Zn₄MgSe₃Te₂ (R3m, rhombohedral), biaxial ε_∥ = +2%, (0001) plane; DFT (PBEsol) (remark: without LO-TO splitting); highest optical phonon frequency at Γ 301 cm⁻¹
AlZnCuNi (F-43m, cubic); hybrid DFT (HSE06); calculated band gap 0.0 eV
In₂Pt₄YCa (P-6m2, hexagonal); hybrid DFT (HSE06); E_form -1.0 eV/atom
Ta3N5 (Cmcm), +1.5% biaxial strain in the (010) plane; DFT (r2SCAN); total energy per atom referenced to zero strain 8.001 meV atom⁻¹; mean in-plane stress (negative in compression) 6.599 GPa